zinc-blende GaAs (space group F-43m), interstitial W, charge +1, spin 1/2, about C3v symmetry, nucleus: As with 4 Ga at 2.46 to 2.50 Å and 1 W at 2.89 Å, 2.89 Å from the atom with the most spin, mean of 3 alike by HSE (remark: the isotropic part lacks core polarization; in a test radical the isotropic part was over 25% off the all-electron value) => ⁷⁵As isotropic hyperfine coupling constant a_iso -9.28 MHz, ⁷⁵As anisotropic HFCC (A∥ − A_iso)/2 -3.09 MHz